Computed values

| compound | system | method | remark | result |
|---|---|---|---|---|
| silicon dangling bond with C_2O back-bonds near the interface of a SiO₂ layer on 3C-SiC(001) | 0.7 Å into the 3C-SiC from interface 1 | TASK | one site in one model; the same calculation in HSE06 failed its lab check | defect effective U parameter centered on charge state 0 1.67 eV |
| substitutional In on an Hf site near the amorphous HfO₂/amorphous In₃GaZn₂O₈ interface | 6-coordinated site (all O) in amorphous In₃GaZn₂O₈, 0.0 Å away from interface 1 | HISS | one site in one model; involves a charge at which the stack's own anions bond to each other; the same calculation in HSE06 missed its lab check | defect effective U parameter centered on charge state 0 -0.98 eV |
| near-interfacial O vacancy in the Al₂O₃/InP(001) heterostructure (In-terminated substrate) | 0.1 Å into the amorphous Al2O3 from interface 1, the upper cation-terminated (001) face of InP against Al2O3, at a site bonded to 1 Al + 2 In | HSE06 | one site in one model; includes a wider rearrangement of the stack; not converged with the cell's size; a lower structure may be missing; this method missed its lab check | defect effective U parameter centered on charge state +1 -0.36 eV |
| O vacancy near the interface of amorphous Al₂O₃ on the (001) surface of bixbyite In₂O₃ | 4.8 Å into bixbyite In₂O₃ from interface 2, site bonded to 4 In | HSE06 | one site in one model; not converged with the cell's size; this method missed its lab check | defect effective U parameter centered on charge state +1 0.03 eV |
| O vacancy near the interface of HfO2/SiO2 on Si(001) (model 2) | within amorphous SiO₂, 2.8 Å from interface 3 (second SiO₂/HfO₂ boundary), 2 Si neighbours at the site | r2SCAN | one site in one model; the carrier is trapped on other atoms nearby; its rebonding leaves an atom further out short of a bond; the defect moves or rebonds away from this site; not converged with the cell's size; the same calculation in HSE06 missed its lab check | defect effective U parameter centered on charge state +1 -2.65 eV |
| O vacancy near the interface of orthorhombic Hf₀.₅Zr₀.₅O₂(100) on amorphous Al₂O₃ | 0.1 Å from interface 2 in a-Al₂O₃, coordinated by 2 Al, 1 Hf and 1 Zr | HISS | one site in one model; a lower structure may be missing; the same calculation in HSE06 missed its lab check | defect effective U parameter centered on charge state +1 -0.33 eV |
| O interstitial near the m-HfO₂(001)/a-SiO₂ interface | 6.3 Å into the monoclinic HfO2 from interface 1, bonded to 3 Hf + 1 O at charge +2, bonded to 3 Hf at charge -2 | TASK | one site in one model; the same calculation in HSE06 missed its lab check | defect effective U parameter centered on charge state +1 -0.41 eV; defect effective U parameter centered on charge state 0 1.43 eV |
| interstitial O near the interface of amorphous Al2O3 on β-Ga2O3(-201) | 0.7 Å into the β-Ga2O3 from interface 1, bonded to 1 Al + 1 Ga + 1 O at charge +1, bonded to 3 Al at charge -2 | HSE06 | one site in one model; the defect moves or rebonds away from this site; its depth differs with its charge; this method missed its lab check | defect effective U parameter centered on charge state 0 2.03 eV; defect effective U parameter centered on charge state -1 -0.46 eV |
| substitutional N on an O site near the amorphous HfO₂/amorphous InGaZn₄O₇ interface | mixed Hf/Zn coordination (2 Hf, 1 Zn), 0.2 Å inside a-InGaZn₄O₇ from interface 2 | r2SCAN | one site in one model; includes a wider rearrangement of the stack; not converged with the cell's size; the same calculation in HSE06 missed its lab check | defect effective U parameter centered on charge state +4 0.63 eV; defect effective U parameter centered on charge state +3 0.65 eV; defect effective U parameter centered on charge state +2 -0.43 eV |
| Ga on Si's site near the interface of SiO2 on the polar faces of Al0.25Ga0.75N | 5.8 Å into the amorphous SiO2 from interface 2, the N face, (000-1), of Al0.25Ga0.75N against SiO2, at a site bonded to 4 O | HISS | one site in one model; includes a wider rearrangement of the stack; involves a charge at which the stack's own anions bond to each other; the same calculation in HSE06 missed its lab check | defect effective U parameter centered on charge state 0 -0.14 eV |
| interstitial O in amorphous Ga-Zn oxide (Ga:Zn = 1:2) | at a site where it rests at charge 0 as a peroxide ion, with O bonded to Ga at 1.89 Å, Zn at 1.98 Å, and O bonded to Zn at 1.96 Å, Zn at 1.98 Å | r2SCAN | a learned potential made the glass; not checked against measurements, and a related check on crystals missed; a single hole may be bound too weakly; one site in one model; includes a lasting rearrangement of the glass; a lower form of another sort isn't counted | effective U of the defect -0.22 eV |
| a Si vacancy near the interface of SiO2 on relaxed Si0.5Ge0.5(001) | 0.8 Å into the Si0.5Ge0.5 from interface 2, at a site bonded to 1 Ge + 2 O + 1 Si | HSE06 | one site in one model; the defect moves or rebonds away from this site; includes a wider rearrangement of the stack; this method missed its lab check | defect effective U parameter centered on charge state 0 0.49 eV |
| interstitial H near the interface of nitrided SiO2 on Si0.75Ge0.25(110) strained to Si | 9.5 Å into the Si0.75Ge0.25 from interface 1, bonded to 2 Si at charge +1, bonded to 1 Si at charge -1 | HISS | one site in one model; the same calculation in HSE06 missed its lab check | defect effective U parameter centered on charge state 0 -0.41 eV |
| interstitial H near the Si(001)/Si₃N₄ interface | z = 1.5 Å into a-Si₃N₄ (z = 0 at interface 2), nearest bonded atoms 1 N at q = +1 and 1 Si at q = -1 | TASK | one site in one model; the H stays a proton, with its electrons on the stack's own atoms; its depth differs with its charge; the same calculation in HSE06 missed its lab check | defect effective U parameter centered on charge state 0 -1.48 eV |
| interstitial O near a-SiO₂ on a-InGaZnO₄, model 2 | 4.0 Å deep in a-InGaZnO₄ from interface 2, coordination 2 In + 1 Zn (q = +2), 2 In + 1 Zn (q = -2) | TASK | one site in one model; the defect moves or rebonds away from this site; the same calculation in HSE06 missed its lab check | defect effective U parameter centered on charge state +1 0.69 eV |
| H_i near the a-SiO₂/1L-MoS₂ interface | at a depth of 0.4 Å inside the single-layer MoS₂ measured from interface 2, with 1 O bond(s) in the +1 charge state and 1 S bond(s) in the -1 charge state | HSE06+D3(BJ) | one site in one model; not converged with the cell's size; its depth differs with its charge; this method missed its lab check | defect effective U parameter centered on charge state 0 0.23 eV |
| gallium vacancy near the heterointerface of pseudomorphic In₀.₅Ga₀.₅As grown on InP(001) | depth 8.1 Å in In₀.₅Ga₀.₅As from interface 1, 4 As nearest neighbours | HISS | one site in one model; the defect moves or rebonds away from this site; not converged with the cell's size; a broken-symmetry spin state; the same calculation in HSE06 missed its lab check | defect effective U parameter centered on charge state 0 -0.55 eV |
| extra O atom at an interstitial site near the amorphous HfO₂/amorphous In₂O₃ interface | inside the amorphous HfO₂ film, 3.4 Å off interface 2, 0 state bonded to 3 hafnium and 1 oxygen, -2 state bonded to 3 hafnium | r2SCAN | one site in one model; its depth differs with its charge; the same calculation in HSE06 missed its lab check | defect effective U parameter centered on charge state -1 -0.41 eV |
| interstitial O near the interface of amorphous La2O3 on amorphous SiO2 | 5.3 Å into the amorphous La2O3 from interface 1, bonded to 3 La + 1 O at charge +2, bonded to 4 La at charge -2 | r2SCAN | one site in one model; includes a wider rearrangement of the stack; the defect moves or rebonds away from this site; the same calculation in HSE06 missed its lab check | defect effective U parameter centered on charge state -1 -0.77 eV |
| near-interface As vacancy at Al₂O₃ on cation-terminated In₀.₅Ga₀.₅As(001) | 2.0 Å into the In₀.₅Ga₀.₅As from interface 1, the upper cation-terminated (001) face of In₀.₅Ga₀.₅As against Al₂O₃, site bonded to 2 Ga + 2 In | HISS | one site in one model; includes a wider rearrangement of the stack; not converged with the cell's size; the same calculation in HSE06 missed its lab check | defect effective U parameter centered on charge state -2 -0.73 eV |
| interstitial H near the interface of GeO2 on Ge(001) | 7.7 Å into the Ge from interface 2, bonded to 2 Ge at charge +1, bonded to 1 Ge at charge -1 | r2SCAN | one site in one model; its depth differs with its charge; the same calculation in HSE06 missed its lab check | defect effective U parameter centered on charge state 0 -0.12 eV |
| gallium vacancy near the heterointerface of pseudomorphic Al₀.₂₅Ga₀.₇₅N grown on GaN(0001) | 1.0 Å inside Al₀.₂₅Ga₀.₇₅N, measured from interface 2 with the N-polar (0001̄) face of GaN, bonded to 4 N | r2SCAN | one site in one model; the defect moves or rebonds away from this site; not converged with the cell's size; the same calculation in HSE06 missed its lab check | defect effective U parameter centered on charge state +3 0.89 eV |
| extra O atom at an interstitial site near the amorphous Al₂O₃/amorphous In₃GaZn₂O₈ interface | site 1.4 Å deep on the a-Al₂O₃ side of interface 2, coordination 1 Al + 2 O for q = +2, 3 Al + 1 In for q = -2 | TASK | one site in one model; includes a wider rearrangement of the stack; the same calculation in HSE06 missed its lab check | defect effective U parameter centered on charge state -1 -0.27 eV |
| extra H atom at an interstitial site near the amorphous HfO₂/amorphous Al₂O₃ interface | z = 5.8 Å into a-HfO₂ (z = 0 at interface 1), nearest bonded atoms 1 O at q = +1 and 3 Hf at q = -1 | HSE06 | one site in one model; the H stays a proton, with its electrons on the stack's own atoms; its depth differs with its charge; this method missed its lab check | defect effective U parameter centered on charge state 0 -1.42 eV |